DFT results

## P41212 Ti5Si4(100) contact to P63/mmc InGaO3(10-10)
r2SCAN+rVV10 with HSE06 band edges results
remark: this method failed a lab check: a barrier's change between two metals on one substrate
barrier height Φ_Bn: 0.17 eV
barrier height Φ_Bp: 3.13 eV

## Fm-3m Rh2P(110) contact to Fdd2 Sr3As4(010)
r2SCAN+rVV10 with HSE06 band edges results
remark: this method failed a lab check: a barrier's change between two metals on one substrate
barrier height Φ_Bn: 0.69 eV
barrier height Φ_Bp: 0.44 eV

## Fm-3m PaN(100) contact to Fm-3m LaN(100)
r2SCAN+rVV10 with HSE06 band edges results
remark: this method failed a lab check: a barrier's change between two metals on one substrate
barrier height Φ_Bn: -0.80 eV
barrier height Φ_Bp: 1.44 eV

## Fe(110) on top of LaAlO3(10−10)
r2SCAN+rVV10 with HSE06 band edges results
barrier height Φ_Bn: 1.73 eV